DFT results

1. second transition state in the aqueous cleavage of the Si-As bond of SiH2(OH)-AsH2 (a cluster model of arsenic-doped silicon) by OH⁻, 3 further explicit waters, etchant at 1 mol/L, associative path; at this point: Si-As breaks: B3LYP-D4/C-PCM interatomic distance r(Si-As) for the bond to the departing group 3.114 Å, imag. freq. (abs. value) 68 cm⁻¹
2. interstitial F in amorphous In-Zn oxide (In:Zn = 1:1), at a site where it rests at charge -1 as a fluoride ion, with F bonded to Zn at 2.00 Å, Zn at 2.11 Å, Zn at 2.27 Å, Fermi level at the conduction band minimum, against ½F2: HSE06 (relaxed in HSE06) (remark: a learned potential made the glass; not checked against measurements; one site in one model) formation energy of the defect in the -1 charge state -2.50 eV
3. fluorine substituting for oxygen in amorphous gallium zinc oxide with Ga:Zn = 1:1, at an O site originally bonded to Ga at 1.79 Å, Zn at 1.90 Å, Zn at 1.95 Å, Fermi level at the conduction band minimum, against ½F2 and ½O2: HSE06 (relaxed in HSE06) (remark: a learned potential made the glass; not checked against measurements; one site in one model) formation energy of the defect in the +1 charge state -0.25 eV
4. a-SiO₂ slab with 4.1 surface OH per nm², reaction tBuCOOH → O2CtBu* + H* (by O-H scission, opening one of the surface's Si-O bonds; tBuCOOH = pivalic acid), 1.45 nm² cell, gas at 10 Pa: transition-state theory on HSE06-D3(BJ)//r2SCAN+rVV10 (remark: r2SCAN+rVV10 missed its lab check on sticking probabilities; one patch of a glass that a learned potential made; the slab has a lower form; with estimated vibrations) log10[k(250 °C)/s⁻¹] for the adsorbed precursor state reacting -0.1